First-principles data

| formula | system | method | remark | result |
|---|---|---|---|---|
| aqueous Si-O scission with HF2⁻ as the etching species (Si(OH)F2-OSiH3 cluster for SiO2) | explicit solvation by 4 further H2O, 1 mol dm⁻³ etchant, by an associative mechanism | LC-ωPBE-D3(BJ)/SMD//B3LYP-D4 | this method missed its lab check; the change with temperature is unreliable | log10 of the Eyring rate per bond in s⁻¹ (80 °C, 1 mol/L of etchant) 6.8 |
| Si–O bond cleavage in the silicon oxynitride cluster model Si(NH2)3-OSiH3 by HF in aqueous solution | explicit solvation by 3 further H2O, 1 mol dm⁻³ etchant, by an associative mechanism | ωB97M-V/C-PCM//B3LYP-D4 | this method missed its lab check; the change with temperature is unreliable; probably overstates the barrier, as another protonated group would leave first | log10 of the Eyring rate per bond in s⁻¹ (80 °C, 1 mol/L of etchant) 1.5 |
| hydrolysis of Si(OH)F2–OSi(OH)3 (a cluster mimicking SiO2) at the Si–O bond promoted by H3PO4(aq) | explicit solvation by 3 further H2O, 1 mol dm⁻³ etchant, by an associative mechanism | LC-ωPBE-D3(BJ)/SMD//B3LYP-D4 | this method missed its lab check; the change with temperature is unreliable | log10 of the Eyring rate per bond in s⁻¹ (80 °C, 1 mol/L of etchant) 2.4; log10 of the Eyring rate per bond in s⁻¹ (160 °C, 1 mol/L of etchant) 2.1 |
| aqueous cleavage of the Si-Si bond of Si(SiH3)(PH2)(OH)-SiH3 (a cluster model of silicon with phosphorus) by OH⁻ | explicit solvation by 3 further H2O, 1 mol dm⁻³ etchant, by an associative mechanism | r2SCAN-D4/SMD//B3LYP-D4 | this method missed its lab check; the change with temperature is unreliable | log10 of the Eyring rate per bond in s⁻¹ (80 °C, 1 mol/L of etchant) 3.4 |
| the aqueous cleavage of the Al-O bond of Al(OH)2(H2O)-OSi(OH)3 (a cluster model of a silicate of Al) by F⁻ | 3 further explicit waters, etchant at 1 mol/L, a path on which the metal first binds the new group | LC-ωPBE-D3(BJ)/SMD//B3LYP-D4 | this method missed its lab check; the change with temperature is unreliable; the metal has fewer neighbors than in many solids, so may react far more easily than its film; the metal may hold too few waters; ωB97M-V's barriers on metals are below measured ones; forms with a further bridge, which can be much lower, were left out | log10 of the Eyring rate per bond in s⁻¹ (80 °C, 1 mol/L of etchant) 3.1 |
| aqueous Ge-Si scission with H2F3⁻ as the etching species (GeH2(SiH3)-SiH3 cluster for SiGe) | 3 more waters included explicitly, 1 mol dm⁻³ etchant, proceeds directly with no adduct | LC-ωPBE-D3(BJ)/SMD//B3LYP-D4 | this method missed its lab check; the change with temperature is unreliable; ωB97M-V's barriers for Ge and SiGe are far above those from measured etch rates | log10 of the Eyring rate per bond in s⁻¹ (80 °C, 1 mol/L of etchant) -15.4 |
| Y–O bond cleavage in Y(OH)2(H2O)-OY(OH)2(H2O) (a cluster model of Y2O3) by HF together with H3O⁺ in aqueous solution | extra explicit H2O: 3, etchant: 1 mol/L, preassociated, pathway: metal binds incoming ligand first | ωB97M-V/C-PCM//B3LYP-D4 | this method missed its lab check; the change with temperature is unreliable; rough, as its top isn't a saddle; the metal has fewer neighbors than in many solids, so may react far more easily than its film; the metal may hold too few waters; ωB97M-V's barriers on metals are below measured ones; forms with a further bridge, which can be much lower, were left out | log10 of the Eyring rate per bond in s⁻¹ (80 °C, 1 mol/L of preassociated etchant) 2.6 |
| Ti-O bond breaking by H2O in the water-solvated Ti(OH)3-OTi(OH)3 cluster model of TiO2 | microsolvated by 3 additional waters, hydrolysis in pure water | ωB97M-V/C-PCM//B3LYP-D4 | this method missed its lab check; the change with temperature is unreliable; the metal has fewer neighbors than in many solids, so may react far more easily than its film; the metal may hold too few waters; ωB97M-V's barriers on metals are below measured ones; forms with a further bridge, which can be much lower, were left out | log10 of the Eyring rate per bond in s⁻¹ (80 °C, in pure water) 5.4; log10 of the Eyring rate per bond in s⁻¹ (160 °C, in pure water) 5.0 |
| In-P bond breaking by acid hydrolysis (H3O⁺, aqueous) in the In(OH)2(H2O)-PH2 cluster model of InP | hydrolysis reaction, 3 additional explicit waters, etchant concentration 1 mol/L | PBE0-D3(BJ)/SMD//B3LYP-D4 | this method missed its lab check; the change with temperature is unreliable; the metal has fewer neighbors than in many solids, so may react far more easily than its film; the metal may hold too few waters; ωB97M-V's barriers on metals are below measured ones | log10 of the Eyring rate per bond in s⁻¹ (80 °C, 1 mol/L of etchant) 0.9; log10 of the Eyring rate per bond in s⁻¹ (160 °C, 1 mol/L of etchant) 3.1 |
| dimer opening by OH⁻ in water at the Si-Si bond of SiF-Si (silicon cluster model: Si9 cage from Si(100), H-terminated) | explicit solvation by 3 further H2O, 1 mol dm⁻³ etchant, by an associative mechanism | r2SCAN-D4/SMD//B3LYP-D4 | this method missed its lab check; the change with temperature is unreliable | log10 of the Eyring rate per bond in s⁻¹ (80 °C, 1 mol/L of etchant) 6.4 |
| aqueous Si-N scission with OH⁻ as the etching species (Si(CH3)(NH2)2-NHSiH3 cluster for SiCN) | explicit solvation by 3 further H2O, 1 mol dm⁻³ etchant, by an associative mechanism | r2SCAN-D4/SMD//B3LYP-D4 | this method missed its lab check; the change with temperature is unreliable; ωB97M-V's Si-N barriers are far below those from measured etch rates | log10 of the Eyring rate per bond in s⁻¹ (80 °C, 1 mol/L of etchant) 1.7 |
| In-N bond breaking by acid hydrolysis (H3O⁺, aqueous) in the In(OH)2(H2O)-NH2 cluster model of InN | hydrolysis reaction, 3 additional explicit waters, etchant concentration 1 mol/L | r2SCAN-D4/SMD//B3LYP-D4 | this method missed its lab check; the change with temperature is unreliable; the metal has fewer neighbors than in many solids, so may react far more easily than its film; the metal may hold too few waters; ωB97M-V's barriers on metals are below measured ones | log10 of the Eyring rate per bond in s⁻¹ (80 °C, 1 mol/L of etchant) 5.7; log10 of the Eyring rate per bond in s⁻¹ (160 °C, 1 mol/L of etchant) 7.1 |
| the aqueous cleavage of the Si-N bond of Si(NH2)2F-NHSiH3 (a cluster model of silicon nitride) by HF | 6 further explicit waters, etchant at 1 mol/L, associative path | LC-ωPBE-D3(BJ)/SMD//B3LYP-D4 | this method missed its lab check; the change with temperature is unreliable; probably overstates the barrier, as another protonated group would leave first; ωB97M-V's Si-N barriers are far below those from measured etch rates | log10 of the Eyring rate per bond in s⁻¹ (80 °C, 1 mol/L of etchant) 4.0 |
| aqueous-phase attack of the OH⁻ ion that cleaves the Si–N bond of Si(NHSiH3)2(NH2)-NH2 (a cluster representing silicon nitride) | explicit solvation by 3 further H2O, 1 mol dm⁻³ etchant, by an associative mechanism | PBE0-D3(BJ)/SMD//B3LYP-D4 | this method missed its lab check; the change with temperature is unreliable; ωB97M-V's Si-N barriers are far below those from measured etch rates | log10 of the Eyring rate per bond in s⁻¹ (80 °C, 1 mol/L of etchant) 2.0 |
| Si-Si scission by HF2⁻(aq) (Si model cluster: Si(SiH3)2(OH)-SiH3) | no further explicit waters, etchant at 1 mol/L, associative path | r2SCAN-D4/SMD//B3LYP-D4 | this method missed its lab check; the change with temperature is unreliable; with so few waters the separated reactants lie too high, so the etchant seems too reactive | log10 of the Eyring rate per bond in s⁻¹ (80 °C, 1 mol/L of etchant) 2.5 |
| HF2⁻ attack on cluster-modeled low-k organosilicate (SiF3-CH3) in water with Si-C bond rupture | no further explicit waters, etchant at 1 mol/L, associative path | LC-ωPBE-D3(BJ)/SMD//B3LYP-D4 | this method missed its lab check; the change with temperature is unreliable; with so few waters the separated reactants lie too high, so the etchant seems too reactive | log10 of the Eyring rate per bond in s⁻¹ (80 °C, 1 mol/L of etchant) -4.9 |
| oxidation by aqueous HO2⁻ of the Ge–Ge bond in germanium modeled as a GeH(GeH3)F–GeH3 cluster | 3 extra explicit H2O, [etchant] = 1 M, multistep oxidation pathway | r2SCAN-D4/SMD//B3LYP-D4 | this method missed its lab check; the change with temperature is unreliable; ωB97M-V's barriers for Ge and SiGe are far above those from measured etch rates | log10 of the Eyring rate per bond in s⁻¹ (80 °C, 1 mol/L of etchant) 7.0 |
| aqueous reaction of HF with Si(OH)3–N(SiH3)2 (a molecular model of silicon nitride) to cleave the Si–N linkage | explicit solvation by 3 further H2O, 1 mol dm⁻³ etchant, by an associative mechanism | LC-ωPBE-D3(BJ)/SMD//B3LYP-D4 | this method missed its lab check; the change with temperature is unreliable; ωB97M-V's Si-N barriers are far below those from measured etch rates | log10 of the Eyring rate per bond in s⁻¹ (80 °C, 1 mol/L of etchant) 1.9 |
| aqueous cleavage of the Si-O bond of Si(OSiH3)3-OH (a cluster model of SiO2) by OH⁻ | explicit solvation by 3 further H2O, 1 mol dm⁻³ etchant, by an associative mechanism | LC-ωPBE-D3(BJ)/SMD//B3LYP-D4 | this method missed its lab check; the change with temperature is unreliable | log10 of the Eyring rate per bond in s⁻¹ (80 °C, 1 mol/L of etchant) 1.7 |
| aqueous-phase Si–O bond scission in the SiO2 cluster model Si(OSiH3)3-OH by CH3COOH | explicit solvation by 3 further H2O, 1 mol dm⁻³ etchant, by an associative mechanism | r2SCAN-D4/SMD//B3LYP-D4 | this method missed its lab check; the change with temperature is unreliable | log10 of the Eyring rate per bond in s⁻¹ (80 °C, 1 mol/L of etchant) 1.4 |
| solution-phase Si-Si bond oxidation of SiH2F-SiH3 (Si cluster model, oxidizer: H2O2, solvent: water) | 3 extra explicit H2O, [etchant] = 1 M, multistep oxidation pathway | LC-ωPBE-D3(BJ)/SMD//B3LYP-D4 | this method missed its lab check; the change with temperature is unreliable | log10 of the Eyring rate per bond in s⁻¹ (80 °C, 1 mol/L of etchant) -5.1 |
| cleavage of the Ga–O bond in the Ga(OH)2(H2O)–OIn(OH)2(H2O) cluster (a model of In, Ga, Zn or Sn oxide, e.g. IGZO or ITO) by aqueous HCl | extra explicit H2O: 3, etchant: 1 mol/L, preassociated, pathway: metal binds incoming ligand first | LC-ωPBE-D3(BJ)/SMD//B3LYP-D4 | this method missed its lab check; the change with temperature is unreliable; rough, as its top isn't a saddle; the metal has fewer neighbors than in many solids, so may react far more easily than its film; the metal may hold too few waters; ωB97M-V's barriers on metals are below measured ones; forms with a further bridge, which can be much lower, were left out | log10 of the Eyring rate per bond in s⁻¹ (80 °C, 1 mol/L of preassociated etchant) 8.3 |
| aqueous cleavage of the Hf-O bond of Hf(OH)3-OAl(OH)2(H2O) (a cluster model of doped or mixed HfO2) by HF2⁻ | microsolvated by 3 extra waters, 1 mol/L etchant, metal binds the entering ligand first | r2SCAN-D4/SMD//B3LYP-D4 | this method missed its lab check; the change with temperature is unreliable; the metal has fewer neighbors than in many solids, so may react far more easily than its film; the metal may hold too few waters; ωB97M-V's barriers on metals are below measured ones; forms with a further bridge, which can be much lower, were left out | log10 of the Eyring rate per bond in s⁻¹ (80 °C, 1 mol/L of etchant) 4.8 |
| NH4⁺-assisted Si–O cleavage by aqueous HF2⁻ in the Si(OH)3-OSiH3 model of SiO2 | microsolvated by 3 additional H2O, c(preassociated etchant) = 1 mol/L, associative path | PBE0-D3(BJ)/SMD//B3LYP-D4 | this method missed its lab check; the change with temperature is unreliable | log10 of the Eyring rate per bond in s⁻¹ (80 °C, 1 mol/L of preassociated etchant) 3.5 |